DFT results

Within r2SCAN+rVV10, palladium incorporated on the cadmium sublattice (PdCd) in zinc-blende CdTe is found to have a d_min(Pd–Te), q = +1 of 2.66 Å, a Pd off-site displacement, q = +1 of 0.08 Å, a d_min(Pd–Te), q = 0 of 2.66 Å, a Pd off-site displacement, q = 0 of 0.11 Å, a d_min(Pd–Te), q = -1 of 2.65 Å and a Pd off-site displacement, q = -1 of 0.02 Å.

substitutional Cu on the Ni sublattice at the NiAl(110)/N-terminated wurtzite AlN(0001̄) coincidence interface (area per solute 0.93 nm², supercell with 8:11 surface cells, rotation angle 12.4°, in-plane strains in AlN of 3.7% and -2.7%) was studied in GGA-PBEsol (remark: not checked against measurements; an idealized interface, with no sites tried inside the AlN), where its impurity segregation energy at the most favourable site with respect to a substitutional lattice site in bulk NiAl (negative = exothermic) equals -0.51 eV.

Within r2SCAN with a full core hole, an O atom (neighbours Zn at 1.99 Å (which has 4 O), In at 2.10 Å (5 O), In at 2.20 Å (5 O), In at 2.38 Å (5 O); 3.97 Å from the defect) at an O vacancy (charge +2; the missing O was bonded to 4 In; nearest metals In at 2.2 Å, In at 2.2 Å, In at 2.4 Å, In at 2.4 Å and In at 3.0 Å) in amorphous In-Zn-O with In:Zn = 5:1 (1 eV line broadening, absolute energy scale set by the measured peak of ZnO) (remark: not checked against measurements; a learned potential made the glass) is found to have an O K-edge σ_abs at peak 1 of 2 of 1.07 Mb and an O K-edge absorption cross section at the 2nd of 2 peaks of 0.76 Mb.

Gold in an interstitial position (Auᵢ) in wurtzite BeO (using elemental reference phases for the atomic chemical potentials) was studied in r2SCAN with HSE06 band edges (remark: a lower state may be missing; not checked against measurements), where its formation energy (EF = Eg/2) equals 12.46 eV and its most stable charge state with the Fermi level at midgap equals 1 e.

a single W adatom on Ta(110) with Pd in a quarter of its top layer was studied in transition-state theory on RPBE with r2SCAN+rVV10's prefactor (remark: not checked against measurements; the added element's arrangement is assumed), where its jump rate per path along the easiest diffusion direction at 25 °C equals 3.3e-08 s⁻¹, its jump rate per path along the easiest diffusion direction at 100 °C equals 0.00035 s⁻¹, its jump rate per path along the easiest diffusion direction at 250 °C equals 14 s⁻¹ and its jump rate per path along the easiest diffusion direction at 400 °C equals 4900 s⁻¹.

An In atom (bonded to 5 O; to 6 O without the defect; 2.62 Å from the defect) at an O vacancy holding one H (charge +1; as H on metal; the missing O was bonded to 1 In and 2 Ga; nearest metals Ga at 1.8 Å, Ga at 2.0 Å, In at 2.6 Å, In at 3.3 Å and In at 3.3 Å) in amorphous In-Ga-O with In:Ga = 2:1 was studied in r²SCAN (remark: not checked against measurements; a learned potential made the glass; without the cell's charged background, about 0.2 eV higher per unit of positive charge; with the core hole its sign may differ), where its In 1s binding energy shift in the initial-state approximation, relative to the In mean in the pristine film equals 0.37 eV and its initial-state In 1s core-level binding energy shift relative to the same atom in the defect-free structure equals 0.01 eV.

The reaction SiH2Cl2(g) + Cl* → H* + SiHCl3(g) (exchange with a surface group; the two bonds swap partners) at a surface Sn atom next to Ge on Cl-covered Ge(001)-2×1 (2.56 nm² cell) was studied in rev-vdW-DF2//r2SCAN+rVV10 (remark: not checked against measurements), where its activation energy from the adsorbed state equals 1.18 eV, its ΔE‡ measured from the infinitely separated reactants equals 0.95 eV, its reverse reaction barrier relative to the adsorbed product state equals 1.35 eV and its overall kinetic barrier for reaction and desorption (largest cumulative climb between any state and a later one) equals 1.18 eV.

Platinum in an interstitial position (Ptᵢ) in InAlP₂ in P4̄m2 (best-case growth conditions for incorporation, μ_Pt = -1.34 eV with the elemental standard state as zero) was studied in r2SCAN with HSE06 band edges (remark: a lower state may be missing; not checked against measurements), where its formation energy at the VBM for charge state +2 equals 2.02 eV, its formation energy at the VBM for charge state +1 equals 2.06 eV, its formation energy at the VBM for charge state 0 equals 2.61 eV, its formation energy at the VBM for charge state -1 equals 5.03 eV, its formation energy at the VBM for charge state -2 equals 7.28 eV and its formation energy (EF = Eg/2) equals 2.61 eV.

Within HSE06, a substitutional O on the site of a threefold N with two Si and one Ga neighbours, near the Si₃N₄/polar Al₀.₂₅Ga₀.₇₅N interface (1.3 Å inside a-Si₃N₄, from interface 1, the metal face (0001) of Al₀.₂₅Ga₀.₇₅N against Si₃N₄) (remark: one site in one model; shallow levels aren't counted) is found to have a q (E_VBM ≤ EF ≤ E_CBM, Al₀.₂₅Ga₀.₇₅N) of 0.00 e.

Within collision-limit rate theory on ωB97M-V//ωB97X-D3(BJ), the gas-phase ligand-exchange reaction TiH₃Br + BH₃ → TiH₄ + BH₂Br (remark: not checked against measurements; no saddle was found, and the real rate may be far lower; the pair may be trapped as a complex) is found to have an upper bound on log₁₀(k∞/k_coll) at 100 °C of -16.8, an upper bound on log₁₀(k∞/k_coll) at 200 °C of -13.3, an upper bound on log₁₀(k∞/k_coll) at 300 °C of -11.0 and an upper bound on log₁₀(k∞/k_coll) at 400 °C of -9.4.

Within rev-vdW-DF2, AlH₂F surface species on a NiAl(100) slab with aluminum termination is found to have a ZPE change on adsorption of 0.06 eV, a net adsorbate charge (Bader partitioning of the electron density) of -1.12 e, a Δφ on adsorption at 1.0 nm² per adsorbate of 0.74 eV and a wavenumber of the stiffest harmonic adsorbate mode of 1508 cm⁻¹.

An O atom (neighbours In at 2.12 Å (which has 5 O), In at 2.12 Å (6 O), In at 2.18 Å (5 O); 2.54 Å from the defect) at an O vacancy holding one H (charge +1; as H on metal; the missing O was bonded to 3 In and 1 Ga; nearest metals Ga at 2.0 Å, In at 2.1 Å, In at 2.2 Å, In at 2.4 Å and In at 3.6 Å) in amorphous In-Ga oxide (In:Ga = 3:1) was studied in HSE06 on r2SCAN geometries (remark: such values missed their lab check; a learned potential made the glass), where its nuclear quadrupole coupling constant C_Q of ¹⁷O equals 5.37 MHz and its quadrupole asymmetry parameter η equals 0.78.

a platinum adatom on ruthenium (101̄0) was studied in transition-state theory on RPBE with PBEsol's prefactor (remark: the same calculation in r2SCAN+rVV10 missed its lab check on barriers; the slab's magnetism may be an artefact), where its jump rate per path along the easiest diffusion direction at 25 °C equals 1.2e+06 s⁻¹, its jump rate per path along the easiest diffusion direction at 100 °C equals 2.8e+07 s⁻¹, its jump rate per path along the easiest diffusion direction at 250 °C equals 1e+09 s⁻¹ and its jump rate per path along the easiest diffusion direction at 400 °C equals 7.5e+09 s⁻¹.

A surface P atom (bonded to 3 In, and to Si of the adsorbate; 0.3 Å below the adsorbate-free surface's top heavy atom) beside the adsorbed product of the step Si2Cl6 → SiCl3* + SiCl3* (SiCl3 = trichlorosilyl) on pristine InP (110) facet (surface concentration Γ = 0.68 nm⁻²) was studied in r2SCAN ΔSCF on r2SCAN+rVV10 geometries (remark: its lab check passed, but had no case like this; the product may have lower forms), where its P 2p3/2 binding energy (referenced to the vacuum level of the adsorbate-free surface, calibrated to one measured line) equals 134.17 eV, its P 2p3/2 relative binding energy (substrate line set to zero) equals 0.85 eV, its initial-state component of the P 2p3/2 binding energy shift with respect to the substrate line equals 0.55 eV and its P 2p3/2 final-state shift vs. the substrate line equals 0.30 eV.

Within r2SCAN + Kubo-Greenwood on PBEsol geometries, non-crystalline Ti₆₀Si₁₅O₂₅ (melt-quenched, frozen ions) (remark: this method missed its lab check on glasses; a learned potential made the glass) is found to have a ρ(T → 0) of 254 μΩ·cm.

The band of the torsion of OH bonded to Si (one mode per cell) at the reacting site before the step Si-O-H* + HfCl4 → Si-O-HfCl3* + HCl (earlier: SiCl4 binds at O-H and loses Cl as HCl, then H2O replaces the grafted group's Cl with OH, releasing HCl (three times)) on α-cristobalite SiO2(101) with 4.9 single silanols per nm² (1.6 nm² cell) was studied in r2SCAN+rVV10 (remark: not checked against measurements; less sure, as it couples to atoms that were held), where its per-cell infrared absorption intensity for light polarized normal to the surface equals 0.4 km/mol.

Within r2SCAN on HSE06 geometries, aluminum incorporated on the indium sublattice adjacent to molybdenum incorporated on the indium sublattice (AlIn–MoIn) in cubic In₂O₃ (charge +1, spin 1, on the In site with 6 O at a mean 2.18 Å and the In site with 6 O at a mean 2.19 Å, about C1 symmetry, nucleus: In with 6 O at 2.11 to 2.28 Å, 3.37 Å from the atom with the most spin) is found to have a CQ(¹¹⁵In) of -92.0 MHz and a net spin within the atom's Voronoi cell of 0.007 electrons.

The ligand transfer F* + Ga(NMe2)3 → NMe2* + GaF(NMe2)2, which hands NMe2 to a top Al atom (originally bonded to 3 O and 3 F) on fluorine-passivated α-Al₂O₃(0001) with 15.3 fluorine atoms per nm² (1.37 nm² slab cell) was studied in RPBE//r2SCAN+rVV10 (remark: not checked against measurements; a surface atom is also pulled from its site; the product has a lower form), where its energy of the separated products relative to the separated reactants equals 1.85 eV.

Barium incorporated on the zirconium sublattice (BaZr) in baddeleyite (ZrO₂) (charge -1, spin 1/2, about C1 symmetry, nucleus: O with 2 Zr at 2.01 to 2.08 Å, 1 O at 2.05 Å and 1 Ba at 2.46 Å, 2.05 Å from the atom with the most spin) was studied in HSE06 (remark: this charge is never the stable one), where its oxygen-17 hyperfine interaction tensor eigenvalue closest to zero equals 8.17 MHz, its ¹⁷O HFC principal value Aii (second largest in magnitude) equals 9.89 MHz, its oxygen-17 hyperfine interaction tensor eigenvalue farthest from zero equals -214 MHz and its core-polarisation term of the isotropic ¹⁷O HFCC equals 64.2 MHz.

the Ge–Si bond oxidation reaction between GeH₃-SiH₃ (cluster representation of SiGe) and the aqueous H₂O₂/NH₃ system (3 additional explicit water molecules, 1 M preassociated etchant, stepwise oxidation) was studied in B3LYP-D4/C-PCM (remark: this method missed its lab check; ωB97M-V's barriers for Ge and SiGe are far above those from measured etch rates), where its Gibbs energy change at 25 °C on going from the structure at the foot of the ωB97M-V barrier to the one at its top equals 82.6 kJ/mol.

diffusion of the pair of substitutional W and a vacancy on Al sites in bulk CsCl-type RhAl was studied in RPBE (remark: not checked against measurements; not relaxed in its magnetic state), where its diffusion barrier equals 3.37 eV.

Within HSE06, Al on Hf's site next to Si on Hf's site in HfO2 in Pca21 (in its lowest form at each charge) (remark: not checked against measurements) is found to have a lowest principal elastic dipole moment at charge -1 and EF = Ev (positive sign: defect expands the lattice) of -13.5 eV, an intermediate principal double-force moment of the defect (elastic dipole, positive = expansive), charge -1, Fermi level at the top of the valence band of 5.0 eV and a highest elastic dipole principal value for the defect with charge -1, Fermi level at the top of the valence band (expansion positive) of 13.9 eV.

the aqueous conversion of [Fe(H3SiO4)(OH)(H2O)4] (octahedral, quintet, ligand bound by 1 O, protonated at O ×3) to [Fe(H3SiO4)(OH)(H2O)2] (tetrahedral, quintet, ligand bound by 1 O, protonated at O ×3) (balanced by liquid water; ligand, in any protonation state: silicate) was studied in LC-ωPBE-D3(BJ)/SMD//B3LYP-D4 with no outer waters (remark: not checked against measurements), where its standard ΔG at 25 °C equals -18.3 kJ/mol.

The reaction Ga(C2H5)3(g) + H* → Ga(C2H5)2* + C2H6(g) (exchange with a surface group; the molecule's C atom bonds to the surface group's H atom, and the rest of the molecule stays on the surface) at a surface Al atom on H-precovered AlN(0001) (H adatoms at 0.75 per surface atom, 1.00 nm² cell) was studied in HSE06-D3(BJ)//r2SCAN+rVV10 (remark: not checked against measurements; a higher saddle may lie on the way; a lower path may exist; the saddle covers only a later part of the step), where its reaction barrier starting from an intermediate, E_act equals 2.16 eV and its ΔE‡ measured from the infinitely separated reactants equals -1.17 eV.

Within r2SCAN-D4/SMD//B3LYP-D4 with no outer waters, the aqueous conversion of [Ti(H2PO4)2(OH)3(H2O)]⁻ (octahedral, singlet, ligand bound by 2 phosphoryl O, protonated at phosphoryl O ×4) to [Ti(HPO4)2(OH)(H2O)2]⁻ (octahedral, singlet, ligand bound by 3 phosphoryl O, protonated at phosphoryl O ×2) (balanced by liquid water; ligand, in any protonation state: phosphate) (remark: not checked against measurements) is found to have a standard ΔG at 25 °C of 3.9 kJ/mol.

The 11 non-hydroxyl O atoms (those within 4 Å of the defect) at interstitial H (charge +1; as a hydroxyl; nearest metals Zn at 2.3 Å, Zn at 2.4 Å, Ga at 2.5 Å, Zn at 2.5 Å and Zn at 2.5 Å) in amorphous Ga-Zn-O with Ga:Zn = 1:2 was studied in r²SCAN (remark: not checked against measurements; a learned potential made the glass; without the cell's charged background, about 0.2 eV higher per unit of positive charge), where its mean O 1s binding energy shift in the initial-state approximation, relative to the same atoms without the defect equals 0.18 eV.

Within RPBE//rev-vdW-DF2, the reaction Rh(CH2CHCHCH2)(Cp)* + H* → Rh(CH2CHCHCH2)* + CpH* on Rh(100) (remark: an adsorbate's ring lies on the surface, and has nearly left its metal; the saddle is only one stage's, and another may be higher; DFT didn't follow the whole path) is found to have an activation barrier from reactants adsorbed at infinite separation of 0.80 eV.

The (0001) surface of AuSn in P6₃/mmc (NiAs-type structure, 16.8 Å slab, relaxed in the 1×1 cell, cut between atomic planes 1.40 Å apart, with Sn outermost on one side and Au on the other, on the side cut with Au outermost, for the outermost Sn atom) was studied in r²SCAN (remark: the clean faces are a reconstruction, which may need heat to form), where its outward displacement from the ideal bulk position equals 0.85 Å, its in-plane shift Δr∥ from the bulk lattice site equals 0.00 Å, its QTAIM atomic charge equals 0.74 e and its closest Sn-Au contact equals 2.657 Å.

Within PBEsol on r2SCAN+rVV10 geometries, potassium- and Nb-codoped perovskite CaTiO₃ (4 K for Ca, 4 Nb for Ti, 8 f.u.) (one SQS realization, zero-stress geometry, s.g. P1, a ≤ b ≤ c in pseudocubic notation) (remark: not checked against measurements) is found to have a mean Born effective charge Z*aa of O of -3.18 e, an average Born dynamical charge of O along b of -3.10 e and a mean oxygen Born dynamical charge along c of -2.84 e.

The reaction SiHCl3(g) → SiHCl2* + Cl* (dissociative adsorption; SiHCl2 goes to the Ge atom and Cl to the B atom) at the two atoms of one dimer (bare Ge and bare B) on otherwise H-saturated Ge(001)(2×1) (in-plane supercell area 2.56 nm²) was studied in HSE06-D3(BJ)//r2SCAN+rVV10 with a ωB97M-V cluster correction (remark: r2SCAN+rVV10 missed its lab check on barriers), where its activation energy from the adsorbed state equals 0.62 eV, its ΔE‡ measured from the infinitely separated reactants equals 0.10 eV and its energetic span of the reaction path (largest rise from any state to a later one) equals 0.62 eV.

Within r²SCAN, interstitial Cl in amorphous Ga-Zn-O with an Ga/Zn atomic ratio of 2/1 (at a site where it is a chloride anion at net charge -1, Cl bound to Zn neighbors at 2.31 and 2.40 Å, electron chemical potential at the CBM, μ_Cl = ½μ(Cl₂)) (remark: a learned potential made the glass; not checked against measurements; one site in one model) is found to have an E_form, charge state -1 of -1.39 eV.

Within r2SCAN+rVV10//rev-vdW-DF2, the reaction HfCpCl3* + SiI3* → HfCpCl2* + SiClI3* on Si-terminated HfSi(210) (axes b < c < a) (remark: this method puts whole depositions too far uphill; an adsorbate has partly split; a pose with a barely broken bond is lower) is found to have a ΔE of reaction with adsorbates at infinite separation of 0.40 eV.